PET-OMAD-S (machine-learned potential) run on monoclinic BaSrCd4N4 (space group C2/m) finished: ΔH_f = -0.04 eV atom⁻¹
r2SCAN run on rhombohedral NaLaTe2 (space group R3m) finished: ΔH_f = -1.63 eV atom⁻¹
PBEsol run on Ba2NbSnO6 (space group Fm-3m) finished: ΔH_f = -2.57 eV atom⁻¹
HSE06 run on tetragonal LiO4Cl (space group I-42m) (remark: doubtful: it relaxed to a cell whose proportions differ from the given one's by over 8%) finished: ΔH_f = -0.59 eV atom⁻¹ [observed: LiO4Cl (Pnma): formation enthalpy -381 kJ/mol, or -0.6581 eV/atom (298.15 K)]
LDA run on orthorhombic AgInSn (space group Ima2) finished: ΔH_f = -0.03 eV atom⁻¹
PBEsol run on CsVTe3 (space group C2221) finished: ΔH_f = -0.57 eV atom⁻¹
HSE06 run on cubic Li9NTe3 (space group Pm-3m) finished: ΔH_f = -0.92 eV atom⁻¹
HSE06 run on cubic MgSiO3 (space group Pm-3m) finished: ΔH_f = -2.47 eV atom⁻¹ [observed: MgSiO3 (enstatite, Pbca): formation enthalpy -1545.6 kJ/mol (298 K, assessed for consistency with phase equilibria)]
PBEsol run on CsRb4AgO2Te (space group P4/mmm) finished: ΔH_f = -0.99 eV atom⁻¹
TM run on Ta3MoAl2C2 (space group P3m1) (remark: doubtful: it includes the strain energy of another functional's geometry) finished: ΔH_f = -0.49 eV atom⁻¹
PBEsol run on tetragonal VFe4 (space group I4/mmm) (remark: doubtful) finished: ΔH_f = -0.08 eV atom⁻¹
r2SCAN run on tetragonal Ti6Al2C (space group P4/mmm) finished: ΔH_f = -0.50 eV atom⁻¹
mBEEF run on tetragonal Ca2La2Rh (space group P4/mmm) finished: ΔH_f = -0.37 eV atom⁻¹
r2SCAN+D3(BJ) run on Sn3SeS5 (space group R3) finished: ΔH_f = -0.57 eV atom⁻¹
LDA run on tetragonal TiRh2Al (space group P4/mmm) finished: ΔH_f = -0.95 eV atom⁻¹
TPSS run on rhombohedral Ca2CuO2Br (space group R-3m) (remark: doubtful: it includes the strain energy of another functional's geometry) finished: ΔH_f = -2.15 eV atom⁻¹